monoclinic Na2 Ni1 O4 Pb1 [C2/m], temperature: 300; r2SCAN+U (remark: without scattering by spins); lattice thermal conductivity in its best direction at 300 K by the Boltzmann equation in r2SCAN+U: 3.61 W/(m K); mean lattice thermal conductivity with one isotope of each element at 300 K by the Boltzmann equation in r2SCAN+U: 3.52 W/(m K); lattice thermal conductivity along a at 300 K by the Boltzmann equation in r2SCAN+U: 3.47 W/(m K); lattice thermal conductivity along b at 300 K by the Boltzmann equation in r2SCAN+U: 3.47 W/(m K); lattice thermal conductivity along c at 300 K by the Boltzmann equation in r2SCAN+U: 3.58 W/(m K)
orthorhombic Mg2 Nb11 Sb3 [Pmm2]; r2SCAN+rVV10; volume: 18.4 Å³ per atom
trigonal C6 Hf1 Ta11 [P3̄m1]; DFT (r2SCAN); energy of formation: -0.68 eV per atom
tetragonal Cu1 In2 P1 Se2 [I4̄m2]; hybrid DFT (HSE06); computed band gap: 0.78 eV
RbZn2Sb2 [I4/mmm]; DFT (r2SCAN); bulk modulus: 28 GPa
trigonal C3 Mo1 Zr2 [P3̄m1]; DFT (r2SCAN); volume: 12.0 Å³ per atom
orthorhombic PbTa₂O₆ (lead metatantalate) [Pnma], (001) slab; DFT (PBEsol); surface energy: 0.71 J/m²
rhombohedral C4 Hf3 Ta1 [R3̄m]; DFT (r2SCAN); net moment: 0.00 μB per atom
monoclinic F4 In1 Tb1 [Cm]; DD-r2SCANH (remark: 4f levels left out); computed band gap: 4.50 eV
cubic Al7 Li1 [Fm3̄m]; DFT (r2SCAN); phonon-limited resistivity at 300 K along the best direction in r2SCAN: 4.81 μΩ cm; ratio of the highest to the lowest resistivity by direction in r2SCAN: 1.00; phonon-limited resistivity at 77 K by Ziman's formula in r2SCAN: 0.42 μΩ cm; rise of the phonon-limited resistivity with temperature at 300 K in r2SCAN: 0.402 % per K; Drude lifetime of the electrons at 300 K in r2SCAN: 12.5 fs; plasma energy in r2SCAN: 9.03 eV
trigonal Bi1 Ca1 Mg4 Sb3 Sr1 [P3m1]; r2SCAN with the gap of HSE06, with independent particles; film's extinction coefficient k at 365 nm: 2.49; film's refractive index n at 365 nm: 3.99
rhombohedral Ge1 Ru3 Y2 [R3̄m]; Meep, on r2SCAN; wire-grid extinction ratio at 365 nm: 28.4 dB; wire-grid transmittance at 365 nm: 66 %
rhombohedral Al1 Au1 S1 Se1 [R3m]; hybrid DFT (HSE06); computed least direct gap: 2.68 eV; computed band gap with spin-orbit coupling: 1.92 eV
orthorhombic Cu1 Hf1 Se3 Tl1 [Cmcm], temperature: 600, carriers: electrons, doping: 19; DFT (r2SCAN); mobility of electrons at 600 K by AMSET along the second-best axis: 1 cm²/(V s); share of polar phonons in the pure crystal's scattering of electrons at 600 K: 98 %; rate at which polar phonons scatter electrons in the pure crystal at 600 K: 374.5 per ps; mobility with 10¹⁹ electrons per cm³ at 600 K by AMSET: 7 cm²/(V s); conductivity with 10¹⁹ electrons per cm³ at 600 K by AMSET: 11 S/cm; peak power factor with electrons at 600 K by AMSET along the best axis: 44.7 μW/(cm K²)
CsAu2Cd2 [I4/mmm]; r2SCAN, for the best-conducting or the mean polarisation (remark: above a zero of ε1 at 1.38 eV that is too damped to count); energy of the lowest plasmon for the best-conducting or the mean polarisation: 6.79 eV
rhombohedral Nb1 W1 Zr7 [R3]; DFT (r2SCAN); volume: 21.8 Å³ per atom